DFT results

Within DFT-r2SCAN, NaBaIrH<sub>6</sub> [F-43m] is found to have a formation energy of -0.62 eV/atom.